LDA run on rutile-phase TiO2 containing 2 La in place of Ti and 1 vacant O site per 8 formula units, (001) film at a biaxial strain of -2%, lowest-energy atomic arrangement found, space group P1, ideal rutile basis with a ≤ b (remark: not checked against measurements; the rutile cell is partly reconstructed; undoped rutile TiO2 comes out much too soft; includes local shifts around the defects) finished: mean polar off-centring of titanium along the a axis = 0.025 Å, mean polar displacement Δ_Ti along b = 0.007 Å, mean polar displacement Δ_Ti along c = 0.058 Å, polarization P from ionic displacements and formal charges = 9.9 μC cm⁻²